First-principles data

tetragonal (P42/nmc) HfO2 with Al on 6.25% of the cation sites and compensating vacancies on 1.56% of the O sites, clamped to the polar phase's (111) plane at -1% biaxial strain, in its own lowest orientation, one quasi-random Hf30Al2O63 cell by r2SCAN+rVV10 (remark: the tetragonal cell is distorted, and is tetragonal only on average) -> mean Born dynamical charge of Al 3.09 e, mean Born dynamical charge of Hf 5.16 e, mean Born dynamical charge of O -2.56 e
reaction cyclo[CH2CH2CH2CH2CH2CH2]* → cyclo[CH2CH2CH2CH2CH2CH]* + H* on Si-terminated TiSi(210) (axes b < c < a) by r2SCAN+rVV10//rev-vdW-DF2 (remark: the same calculation in rev-vdW-DF2 missed its lab check) -> reaction barrier measured from the adsorbed reactant 1.23 eV, apparent activation energy relative to the gas-phase reactant 0.60 eV